Computed values

the reaction CH3OH* → CH3O* + H* on Ir(111) precovered with 1.9 (EtCp) per nm², 1.61 nm² cell
functional: RPBE//rev-vdW-DF2
remark: not checked against measurements
reaction energy for separately adsorbed reactants and products: 0.14 eV

reaction Hf(N(CH3)2)3(NH2)(Cp)* → Hf(N(CH3)2)3(Cp)* + NH2* on Hf/N-terminated HfN(100)
functional: RPBE//rev-vdW-DF2
remark: this method puts whole depositions too far uphill
reaction energy for separately adsorbed reactants and products: 0.50 eV

reaction of adsorbed MoCl4 with adsorbed SiI3 to adsorbed MoCl3 and adsorbed SiClI3 on Mo/Si-terminated tetragonal MoSi2(110)
functional: rev-vdW-DF2
remark: this method puts whole depositions too far uphill
reaction energy for separately adsorbed reactants and products: 0.90 eV

cyclo[CCCH2CHCCHCH2CH]* + O* → cyclo[CCCHCH2CHCCHCH]* + OH* on Pt(111)
functional: optB88-vdW//rev-vdW-DF2
remark: not checked against measurements
reaction energy for separately adsorbed reactants and products: 0.17 eV

the reaction cyclo[CH(SiI3)CHCHCHCH]* → cyclo[CH(SiI2)CHCHCHCH]* + I* on Ni/Si-terminated NiSi(010) (axes b < a < c)
functional: RPBE//rev-vdW-DF2
remark: not checked against measurements; a bond is so stretched that an adsorbate may be little more than its pieces
reaction energy for separately adsorbed reactants and products: -1.08 eV

reaction Al(acac)Cl2* → Al(acac)Cl* + Cl* on Al-terminated NiAl(100), acac: acetylacetonate
functional: rev-vdW-DF2
remark: this method puts whole depositions too far uphill; an adsorbate has partly split
reaction energy for separately adsorbed reactants and products: -0.20 eV

mono-Cl-terminated Si(100)-(2×1) (one Cl bonded to each dimer atom), etch step (*Si)SiCl3 + *Si-Cl → *Si-*Si + SiCl4(g), where the two that stay were already bonded before the step (SiCl4 leaving, with a neighbour's Cl; once the site has reacted with 2 Cl2; Ge in place of one of the site's Si neighbours), lateral cell area of 1.18 nm²
functional: HSE06-D3(BJ)//r2SCAN+rVV10
remark: not checked against measurements; includes the strain of a crowded layer; the atom is taken from another neighbour than the equation's
ΔE to separated products, best site found: -1.12 eV

H-terminated 4H-SiC(000-1) (one H per surface C atom), etch step (*Si)3CH + NF2(g) → (*Si)3C• + NHF2(g) (NF2• taking H), periodic slab with a lateral area of 0.98 nm²
functional: HSE06-D3(BJ)//r2SCAN+rVV10
remark: not checked against measurements; on the hexagonally stacked one of this polytype's two terraces; the product is barely a minimum
energy change on forming the adsorbed products from the separated reactants: 0.70 eV
desorption energy of the gas-phase product: 0.44 eV